{"formula": "a-InGaZnO4 (low density, 5.53 g/cc)", "case": "In atom (neighbours O at 2.05, 2.06, 2.19, 2.26, 2.30 and 2.52 Å; nearest metal In at 3.10 Å; 4.59 Å from the defect) at an O vacancy (charge +1; the missing O was bonded to 2 In and 1 Ga; nearest metals In at 1.9 Å, In at 2.2 Å, Ga at 2.9 Å, Ga at 3.2 Å and Zn at 3.2 Å)", "xc": "HSE06 on r²SCAN geometries", "remark": "not checked against measurements; a learned potential made the glass; this method's Ga and In couplings were 30 to 70% too small in two measured radicals; the isotropic part lacks core polarization; this form is never the stable one in HSE06", "Fermi contact term for ¹¹⁵In [MHz]": 27.3, "¹¹⁵In HFCC (smallest-magnitude principal component) [MHz]": 26.8, "middle eigenvalue of the In-115 hyperfine matrix (ordered by magnitude) [MHz]": 27.1, "¹¹⁵In hyperfine coupling tensor principal component (largest in magnitude) [MHz]": 27.9}